First-principles data

crystal, case, functional, remark, Bader charge on O in the ground state [e]
CH3-terminated α-cristobalite SiO2(101) (4.9 Si-CH3/nm²), "O atom (in O3; bonded to O, and to C of the surface) of reacted O3 (turned into CH3O3 (with CH3 from the slab, on Si)), θ = 0.61 nm⁻²", r2SCAN on r2SCAN+rVV10 geometries, other products may be lower, -0.55